Q: What does ωB97M-V//ωB97X-D3(BJ) give for gaseous Sc(OMe)2 (name: dimethoxoscandium)?
A: The Sc 4s contribution to the orbital occupied by the extra electron at the optimized anion geometry is 64 %, the Sc 3d contribution to the orbital occupied by the extra electron at the optimized anion geometry is 18 %, the excess-electron MO fraction outside the free atoms' occupied AO shells (optimized anion) is 16 % and the √⟨r²⟩ of the excess-electron orbital at the anion's equilibrium structure is 2.6 angstrom.

Task: estimate the ωB97M-V//ωB97X-D3(BJ) result for gaseous Sc(SH)2 (name: bis(sulfanyl)scandium).
Answer: Sc 4s contribution to the orbital occupied by the extra electron at the optimized anion geometry 49 %, Sc 3d contribution to the orbital occupied by the extra electron at the optimized anion geometry 36 %, excess-electron MO fraction outside the free atoms' occupied AO shells (optimized anion) 9 % and √⟨r²⟩ of the excess-electron orbital at the anion's equilibrium structure 2.1 angstrom

Task: estimate the ωB97M-V//ωB97X-D3(BJ) result for gaseous ScCp2 (name: bis(cyclopentadienyl)scandium) (remark: a ground state's spin is unsure; more diffuse functions might bind the anion more; the ion is at best metastable).
Answer: Sc 4s contribution to the orbital occupied by the extra electron at the optimized anion geometry 32 %, Sc 3d contribution to the orbital occupied by the extra electron at the optimized anion geometry 22 %, C 2p contribution to the orbital occupied by the extra electron at the optimized anion geometry 4 %, excess-electron MO fraction outside the free atoms' occupied AO shells (optimized anion) 40 % and √⟨r²⟩ of the excess-electron orbital at the anion's equilibrium structure 3.6 angstrom